Ba3Pt2ZrO9 in P63/mmc, no. 194 was studied in r²SCAN, where its total magnetic moment per atom equals 0.00 Bohr magnetons per atom.

Within r²SCAN, the (112) surface of Nd2Ni2In in I41/amd (no spin) is found to have a surface energy σ of 1.06 J/m^2.

CuGaOS in P21/c, no. 14 was studied in HSE, where its calculated minimum direct energy gap equals 1.16 eV, its calculated band-gap energy (incl. SOC) equals 1.16 eV, its ρ_calc equals 4.39 g/cm3 and its signed distance to the hull of all other phases (positive above) equals 56 meV per atom.

Within r²SCAN+rVV10, Tl2S in P-3m1 is found to have a total magnetic moment per atom of 0.00 Bohr magnetons per atom.